{"formula": "Ru(EtCp)2 adsorbed on Ru/Si-terminated CsCl-type RuSi(110)", "xc": "r2SCAN+rVV10//rev-vdW-DF2", "remark": "the same calculation in rev-vdW-DF2 missed its lab check", "adsorbate binding energy (negative = attractive) [eV]": -1.07, "formation energy referenced to solid Ru and gas-phase CH4 and H2 [eV]": 14.78}
{"formula": "benzaldehyde adsorbed on amorphous SiO2 with 4.1 OH per nm²", "case": "coverage 0.69 per nm², intact", "xc": "rev-vdW-DF2//r2SCAN+rVV10", "remark": "the same calculation in r2SCAN+rVV10 missed its lab check; one small patch, and a learned potential made the glass; the surface is metastable, as it has a lower form; at best metastable, as a reacted form is lower in r2SCAN+rVV10", "electronic adsorption energy ΔE_ads, exothermic negative [eV]": -1.26}
{"formula": "EtSH adsorbed on bare rutile TiO2(110)", "case": "not dissociated, surface concentration 0.87E14 cm-2", "xc": "r2SCAN+rVV10", "remark": "not checked against measurements; depends on the slab's thickness", "electronic adsorption energy ΔE_ads, exothermic negative [eV]": -1.21}
{"formula": "CH4 adsorbed on diamond(100)-(2×1), with one H on each dimer atom", "case": "coverage 0.99 per nm², intact", "xc": "HSE06-D3//r2SCAN+rVV10", "remark": "not checked against measurements", "electronic adsorption energy ΔE_ads, exothermic negative [eV]": -0.12}
{"formula": "CoCp(CO)2 adsorbed on Si(100)-(2×1), with one H on each dimer atom", "case": "coverage 0.85 per nm², intact", "xc": "rev-vdW-DF2//r2SCAN+rVV10", "remark": "not checked against measurements", "electronic adsorption energy ΔE_ads, exothermic negative [eV]": -0.39}
{"formula": "atomic Cl adsorbed on Si-terminated CoSi2(111) precovered with 2.7 Co per nm²", "case": "1.12 nm² cell", "xc": "RPBE//rev-vdW-DF2", "remark": "the same calculation in rev-vdW-DF2 missed its lab check on clean surfaces", "adsorbate binding energy (negative = attractive) [eV]": -2.87, "shift in adsorption energy vs. the clean surface (positive if weaker) [eV]": -0.12}
{"formula": "SiMe3F adsorbed on hydroxylated α-Al2O3(0001), with 15.3 bridging OH per nm²", "case": "coverage 0.73 per nm², intact", "xc": "r2SCAN+rVV10", "remark": "not checked against measurements", "electronic adsorption energy ΔE_ads, exothermic negative [eV]": -0.52}
{"formula": "atomic I adsorbed on Si-terminated ZrSi2(021) (axes c < a < b)", "xc": "r2SCAN+rVV10//rev-vdW-DF2", "remark": "the same calculation in rev-vdW-DF2 missed its lab check", "adsorbate binding energy (negative = attractive) [eV]": -3.10, "formation energy ΔEf with respect to gaseous HI and H2 [eV]": -2.01}
{"formula": "adsorbed RuO4 on unpassivated Ge(100) with a p(2×2) buckled-dimer reconstruction", "case": "not dissociated, surface concentration 0.78E14 cm-2", "xc": "r2SCAN+rVV10", "remark": "this method missed its lab check", "electronic adsorption energy ΔE_ads, exothermic negative [eV]": -3.59}
{"formula": "SiH3(NMe2) adsorbed on hydroxylated monoclinic HfO2(-111), with 2.3 terminal OH, 2.3 bridging OH and 2.3 H2O per nm²", "case": "not dissociated, surface concentration 0.76E14 cm-2", "xc": "HSE06-D3//r2SCAN+rVV10", "remark": "not checked against measurements", "electronic adsorption energy ΔE_ads, exothermic negative [eV]": -1.15}
{"formula": "SiClI3 adspecies on the Si termination of tetragonal WSi2(112)", "xc": "optB88-vdW//rev-vdW-DF2", "remark": "the same calculation in rev-vdW-DF2 missed its lab check; an adsorbate has partly split", "adsorbate binding energy (negative = attractive) [eV]": -1.29, "ΔEf [HCl(g)/SiH4(g)/HI(g)/H2(g) reference] [eV]": -4.13}
{"formula": "SiH4 adsorbed on GaN(0001), with H on three in four of the top Ga atoms", "case": "not dissociated, surface concentration 0.95E14 cm-2", "xc": "rev-vdW-DF2//r2SCAN+rVV10", "remark": "not checked against measurements; the slab has an unscreened polarization field", "electronic adsorption energy ΔE_ads, exothermic negative [eV]": -0.54}